Computed values

r2SCAN meta-GGA predicts that Pd14PtTe in Amm2 has a ΔHf of -0.04 eV per atom.
r2SCAN meta-GGA gives B2 Ca2 Mg1 Rh5 in P4/mbm a ΔHf of -0.59 eV per atom.
r2SCAN meta-GGA predicts that Ba2 N1 Ni2 Sn2 in C2/m has a ΔHf of -0.57 eV per atom.
r²SCAN+U gives Cu1 Hg2 O6 Te1 in C2/m a ΔHf of -0.81 eV per atom.
r2SCAN meta-GGA gives Ir4 Li1 Si3 Th2 in P-4m2 a ΔHf of -1.05 eV per atom.
r2SCAN meta-GGA predicts that Hf6 Ni1 Sn2 in P-62m has a ΔHf of -0.41 eV per atom.
r²SCAN+U predicts that Cs2 F5 Fe1 K1 O1 in I4mm has a ΔHf of -2.63 eV per atom.
r2SCAN meta-GGA predicts that Ba2RuO3 in Immm has a ΔHf of -2.17 eV per atom.
r2SCAN meta-GGA gives Al3 Co2 Zn1 in P4/mmm a ΔHf of -0.34 eV per atom.
r²SCAN+U gives Co1 O6 Os1 Yb2 in P-1 a ΔHf of -2.34 eV per atom.
r²SCAN+U gives Ca3 Mn5 O24 Sr5 Ti3 in P1 a ΔHf of -2.87 eV per atom.
r2SCAN meta-GGA gives NbVPt2 in P4/mmm a ΔHf of -0.65 eV per atom.